hybrid DFT (HSE06) run on Rb2Zn3O4 in C2/c finished: calculated E_g (direct) = 3.14 eV
hybrid DFT (HSE06) run on Cu3In2GaSe6 in C2 finished: calculated E_g (direct) = 0.95 eV, calculated band gap with SOC = 0.87 eV
hybrid DFT (HSE06) run on Sr10O(PO4)6 in P3 finished: calculated E_g (direct) = 4.26 eV, calculated band gap with SOC = 4.25 eV
hybrid DFT (HSE06) run on scheelite-type LaAsO4 finished: calculated E_g (direct) = 6.32 eV
hybrid DFT (HSE06) run on KNd2NbO6 in C2/m (remark: 4f levels left out) finished: calculated E_g (direct) = 5.25 eV, calculated band gap with SOC = 5.14 eV
hybrid DFT (HSE06) run on ZnTiN2 in R-3m finished: calculated E_g (direct) = 2.29 eV
hybrid DFT (HSE06) run on Ga4GeSb2Se in I-4 finished: calculated E_g (direct) = 0.82 eV, calculated band gap with SOC = 0.65 eV
hybrid DFT (HSE06) run on PbAc2I2 in P-3m1 finished: calculated E_g (direct) = 0.82 eV